Calculated properties

r²SCAN run on MgAg2Ga (space group Fm-3m) finished: closest Ag–Ga contact distance = 2.80 Å, closest Mg–Ag contact distance = 2.80 Å
r2SCAN+rVV10 run on CaCO3·H2O (space group P31, trigonal) finished: closest H–O contact distance = 0.98 Å, closest C–O contact distance = 1.27 Å, closest Ca–O contact distance = 2.39 Å
r²SCAN run on CaB2C2 (space group P4/mbm, tetragonal) finished: closest B–C contact distance = 1.52 Å, closest Ca–C contact distance = 2.74 Å
r2SCAN+rVV10 run on GeAs (space group R3m, rhombohedral) finished: closest Ge–As contact distance = 2.45 Å
r²SCAN run on Ag2Au9Sb (space group P4/mmm, tetragonal) finished: closest Ag–Au contact distance = 2.90 Å, closest Au–Au contact distance = 2.90 Å, closest Au–Sb contact distance = 2.94 Å
r²SCAN run on Sc2ZnN (space group Cmcm, orthorhombic) finished: closest Sc–N contact distance = 2.20 Å, closest Zn–Zn contact distance = 2.60 Å
r2SCAN+rVV10 run on Sc2TeS2 (space group Immm, orthorhombic) finished: closest Sc–S contact distance = 2.56 Å, closest Sc–Te contact distance = 2.89 Å
r²SCAN run on Zr2CoGe (space group P21/m, monoclinic) finished: closest Co–Ge contact distance = 2.49 Å, closest Zr–Co contact distance = 2.64 Å
r²SCAN run on Ti4Ga2CO (space group P-3m1) finished: closest Ti–C contact distance = 2.09 Å, closest Ti–O contact distance = 2.12 Å, closest Ti–Ga contact distance = 2.74 Å
r2SCAN+U run on Li2MnO2F (space group P-1) finished: closest Mn–O contact distance = 1.92 Å, closest Li–F contact distance = 1.98 Å, closest Li–O contact distance = 2.10 Å
r2SCAN+rVV10 run on La12Co5Pt (space group C2/m, monoclinic) finished: closest La–Co contact distance = 2.73 Å, closest La–Pt contact distance = 2.91 Å
r²SCAN run on W2FeRh9 (space group P4/mmm, tetragonal) finished: closest W–Rh contact distance = 2.63 Å, closest Rh–Rh contact distance = 2.69 Å, closest Fe–Rh contact distance = 2.70 Å
r²SCAN run on Ba3Rh2O9 (space group R-3c, rhombohedral) finished: closest Rh–O contact distance = 1.84 Å, closest Ba–O contact distance = 2.84 Å
r2SCAN+rVV10 run on MgBr2·2H2O (space group C2/m, monoclinic) finished: closest O–H contact distance = 0.97 Å, closest Mg–O contact distance = 2.01 Å, closest H–Br contact distance = 2.35 Å
r2SCAN+rVV10 run on Cs4Hg3Br10 (space group I4/mmm) finished: closest Hg–Br contact distance = 2.72 Å, closest Cs–Br contact distance = 3.58 Å
r2SCAN+U run on CuSeO4 (space group P-1, triclinic) finished: closest Se–O contact distance = 1.64 Å, closest Cu–O contact distance = 1.91 Å
r²SCAN run on Hf2MnCoIr2Al2 (space group P-4m2, tetragonal) finished: closest Co–Al contact distance = 2.68 Å, closest Hf–Co contact distance = 2.68 Å, closest Hf–Ir contact distance = 2.68 Å, closest Ir–Al contact distance = 2.68 Å, closest Hf–Mn contact distance = 2.74 Å
r²SCAN run on In7Sn3 (space group C2/m) finished: closest In–Sn contact distance = 3.00 Å, closest In–In contact distance = 3.10 Å
r²SCAN run on Pd9Au2Bi (space group P4/mmm, tetragonal) finished: closest Pd–Au contact distance = 2.78 Å, closest Pd–Pd contact distance = 2.79 Å, closest Pd–Bi contact distance = 2.86 Å
r2SCAN+rVV10 run on NiPt2Se6 (space group C2/m, monoclinic) finished: closest Ni–Se contact distance = 2.39 Å, closest Pt–Se contact distance = 2.49 Å
r2SCAN+rVV10 run on In2Se3 (space group R-3c, rhombohedral) finished: closest In–Se contact distance = 2.69 Å
r2SCAN+rVV10 run on ZrTiTe3 (space group Cmc21, orthorhombic) finished: closest Zr–Te contact distance = 2.77 Å, closest Ti–Te contact distance = 2.79 Å
r2SCAN+rVV10 run on C8H6N2 (space group P212121, orthorhombic) finished: closest C–H contact distance = 1.08 Å, closest C–N contact distance = 1.31 Å
r²SCAN run on MgAl6O10 (space group Cm) finished: closest Al–O contact distance = 1.72 Å, closest Mg–O contact distance = 1.90 Å
r2SCAN+U run on CuMnGaO4 (space group P4122) finished: closest Mn–O contact distance = 1.96 Å, closest Cu–O contact distance = 1.98 Å, closest Ga–O contact distance = 1.98 Å
r²SCAN run on Ta3Ru3Pt2 (space group Pmmm) finished: closest Ta–Ru contact distance = 2.65 Å, closest Ru–Pt contact distance = 2.77 Å
r²SCAN run on Ag5Cu2F12 (space group C2/m, monoclinic) finished: closest Cu–F contact distance = 1.88 Å, closest Ag–F contact distance = 2.10 Å
r²SCAN run on HfZr3Cu4 (space group Cm, monoclinic) finished: closest Cu–Cu contact distance = 2.56 Å, closest Hf–Cu contact distance = 2.65 Å, closest Zr–Cu contact distance = 2.67 Å
r2SCAN+rVV10 run on Fr2BeTe2 (space group Ibam, orthorhombic) finished: closest Be–Te contact distance = 2.53 Å, closest Fr–Te contact distance = 3.77 Å
r²SCAN run on Hf3Ti2Ge3 (space group P63/mcm, hexagonal) finished: closest Ti–Ti contact distance = 2.67 Å, closest Hf–Ge contact distance = 2.71 Å
r2SCAN+rVV10 run on KNI (space group P21/c, monoclinic) finished: closest N–N contact distance = 1.09 Å, closest K–N contact distance = 3.01 Å, closest K–I contact distance = 3.46 Å
r2SCAN+U run on CoCrO4·H2O (space group C2/c) finished: closest O–H contact distance = 0.99 Å, closest Cr–O contact distance = 1.63 Å, closest Co–O contact distance = 2.00 Å